crystal	system	theory	remark	¹⁷O C_Q [MHz]	electric-field-gradient (EFG) asymmetry η
low-density amorphous InGaZnO4 (5.53 g/cm³)	O atom (bonded to 1 In, 1 Ga and 1 Zn at 1.84 to 2.18 Å), pristine, quenched model 5	r2SCAN	such values missed their lab check; a learned potential made the glass; the sign means little, as η is near 1	-3.35	0.99